Simulation summary

r²SCAN+rVV10 predicts that a free-standing α-Al2O3(0001) slab (corundum, R-3c) with 7 cation layers (indexed on a 4.8 × 4.8 × 13.0 Å cell, 2×2 supercell, clean, 1 Y substituting for Al per 78 Å² cell in the second cation layer) (remark: not checked against measurements) has a mean change on doping in the bond vectors of cation layer 1 (counted from the face near the dopants) of 0.12 Å, a mean change on doping in the bond vectors of cation layer 2 (counted from the face near the dopants) of 0.07 Å, a mean change on doping in the bond vectors of cation layer 3 (counted from the face near the dopants) of 0.03 Å, a mean change on doping in the bond vectors of cation layer 4 (counted from the face near the dopants) of 0.01 Å, a mean change on doping in the bond vectors of cation layer 5 (counted from the face near the dopants) of 0.00 Å and a mean change on doping in the bond vectors of cation layer 6 (counted from the face near the dopants) of 0.00 Å.